Simulation summary

RhAl (rhodium aluminide) in Pm-3m, Au impurity, chemical potentials bounded by the elemental phases or spontaneous vacancy formation, competing compounds not considered
functional: RPBE on r2SCAN geometries
remark: the same calculation in r2SCAN missed its lab check; this route is in doubt
equilibrium activation energy of diffusion by Rh vacancies, from its most stable site (Rh-rich): 6.14 eV
equilibrium activation energy of diffusion by Rh vacancies, from its most stable site (Al-rich): 2.86 eV